At the DFT-r2SCAN level, RaGd2PtO5 (space group P4/mbm) shows a m_e* of 2.10 m₀.